formula & system & functional & Hirshfeld charge on the Pt in the product [e] \\
\hline
gas-phase oxidative addition Pt(acac)2 + CH3OH → PtH(CH3O)(acac)2 & acac: acetylacetonate & ωB97X-D3(BJ) & 0.62 \\